crystal	space group	system	method	remark	result
orthorhombic NaCaClBr₂	Cmcm, No. 63	-	DFT (PBEsol)	-	reciprocal of the direction-averaged inverse hole effective mass 1.274 m_e; Hill shear modulus 8.34 GPa; VRH-averaged elastic modulus E 22.32 GPa; VRH Poisson's ratio 0.338; longitudinal sound speed in the polycrystalline material 3.277 km/s
rhombohedral Rb₂AuCl	R3̄m, No. 166	-	DFT (r2SCAN)	-	reciprocal of the direction-averaged inverse hole effective mass 2.795 m_e
orthorhombic InPbClI₂	Cmcm, No. 63	isolated sheet, 2-layer	r2SCAN+rVV10	-	reciprocal of the direction-averaged inverse hole effective mass 3.014 m_e
monoclinic MgZn₅S₂Se₄	Cm, No. 8	-	DFT (PBEsol)	-	reciprocal of the direction-averaged inverse hole effective mass 0.330 m_e
monoclinic W₃Mo₂S₅Se₅	Cm, No. 8	-	r2SCAN+D3(BJ)	-	reciprocal of the direction-averaged inverse hole effective mass 0.774 m_e
rhombohedral YLuO₃	R3c, No. 161	-	WC	doubtful	reciprocal of the direction-averaged inverse hole effective mass 2.140 m_e
monoclinic CuTeSeCl	P2₁/c, No. 14	isolated sheet, 3-layer	rVV10	-	reciprocal of the direction-averaged inverse hole effective mass 3.684 m_e
monoclinic Sb₆SeTe₈	C2/m, No. 12	isolated sheet, 1 ML	rev-vdW-DF2	-	reciprocal of the direction-averaged inverse hole effective mass 0.369 m_e
hexagonal ZrSe₂	P6₃mc, No. 186	isolated sheet, 2-layer	TASK	-	reciprocal of the direction-averaged inverse hole effective mass 0.228 m_e
rhombohedral GeBi₂Se₄	R3m, No. 160	-	TPSS	doubtful: the gap is so narrow that the bands may be inverted	reciprocal of the direction-averaged inverse hole effective mass 0.529 m_e
triclinic Zn₁₂Si₅GeO₂₄	P1, No. 1	-	DFT (PBEsol)	-	reciprocal of the direction-averaged inverse hole effective mass 3.078 m_e; highest Gamma-point phonon wavenumber of the calculated cell 943.5 1/cm; mixing enthalpy with respect to R3̄ Zn₂SiO₄ and R3̄ Zn₂GeO₄ 1.344 meV atom⁻¹
PbO	Pnma	-	LAK	-	reciprocal of the direction-averaged inverse hole effective mass 1.970 m_e
ScGa2AlN4	Pm	-	DFT (PBEsol)	doubtful	reciprocal of the direction-averaged inverse hole effective mass 0.631 m_e
triclinic K₂Mg₂CuAgSe₄	P1̄, No. 2	-	DFT (PBEsol)	doubtful	reciprocal of the direction-averaged inverse hole effective mass 0.940 m_e
monoclinic MoWVReTe₈	Cm, No. 8	-	r2SCAN+rVV10	-	reciprocal of the direction-averaged inverse hole effective mass 1.724 m_e; mixing enthalpy with respect to Imm2 Mo₂VReTe₈ and Imm2 W₂VReTe₈ -0.766 meV atom⁻¹
tetragonal Pb₃Sn₂S₃Se₂	I4mm, No. 107	-	r2SCAN+rVV10	doubtful: the gap is so narrow that the bands may be inverted	reciprocal of the direction-averaged inverse hole effective mass 0.200 m_e
monoclinic Ca₂Ag₃AuGe₂S₈	P2, No. 3	-	DFT (r2SCAN)	-	reciprocal of the direction-averaged inverse hole effective mass 0.982 m_e
monoclinic ScAsO₄	P2₁/c, No. 14	-	DFT (PBEsol)	-	reciprocal of the direction-averaged inverse hole effective mass 2.040 m_e; median of the energy distribution of optical transitions 8.006 eV
rhombohedral YBr₃	R3̄, No. 148	isolated sheet, 3-layer	rVV10	-	reciprocal of the direction-averaged inverse hole effective mass 4.044 m_e
orthorhombic SiP₂	Pnma, No. 62	isolated sheet, 3-layer	EV93	-	reciprocal of the direction-averaged inverse hole effective mass 1.036 m_e
GeS2	P42/nmc	-	r2SCAN+D3(BJ)	doubtful	reciprocal of the direction-averaged inverse hole effective mass 1.007 m_e; VRH Poisson's ratio 0.303
triclinic Se₅S₃	P1, No. 1	-	r2SCAN+D3(BJ)	doubtful	reciprocal of the direction-averaged inverse hole effective mass 0.376 m_e
rhombohedral ZrSHCl	R3m, No. 160	isolated sheet, 2-layer	GLLB-SC	-	reciprocal of the direction-averaged inverse hole effective mass 0.620 m_e
monoclinic In₂AlGa₃Se₆	Cm, No. 8	-	rev-vdW-DF2	-	reciprocal of the direction-averaged inverse hole effective mass 2.110 m_e; mixing enthalpy with respect to C2/m InGa₂Se₃ and C2/m InAl₂Se₃ -2.783 meV atom⁻¹